DFT results

InAlS2 (100) (space group C2) (5.0 Å film) was studied in GGA-PBEsol, where its surface energy equals 0.16 J/m2. Zr3N (11-20) (space group R-3c) (14.0 Å film) was studied in HSE (remark: doubtful: it includes the strain energy of another functional's geometry), where its surface energy equals 2.40 J/m2. Within PET-MAD-S 1.6 (machine-learned potential), the (100) surface of CsAc2F7 (space group Cmmm) (7.8 Å film) is found to have a surface energy of 0.42 J/m2. Within HSE, Ca3Ag3AsSb2 (10-10) (space group P-62m) (12.7 Å film) (remark: doubtful: it includes the strain energy of another functional's geometry) is found to have a surface energy of 0.82 J/m2. BaSr2Ca4 (11-20) (space group P3m1) (8.0 Å film) was studied in HSE (remark: doubtful: it includes the strain energy of another functional's geometry), where its surface energy equals 0.40 J/m2. Rh3GeBi2 (100) (space group Cmc2_1) (11.6 Å film) was studied in MACE-MPA-0 (machine-learned potential), where its surface energy equals 0.50 J/m2. Within r²SCAN, SrMg2PtIn (100) (space group I4mm) (6.6 Å film) is found to have a surface energy of 0.85 J/m2. The (001) surface of Pt3AgCu8 (space group C2/m) (6.4 Å film) was studied in PET-OMat-S (machine-learned potential) (remark: doubtful: the cells may differ in a second way, such as a distortion that only some of them made, so their differences needn't come from the stated change), where its surface energy equals 1.51 J/m2.